compound; space group; theory; remark; alloy formation enthalpy from the R-3m parent compounds W2PtAl3 and Nb2PtAl3 [meV atom⁻¹]
rhombohedral Al3NbPtW; R3m; BLYP; doubtful: it includes the strain energy of another functional's geometry; -31.50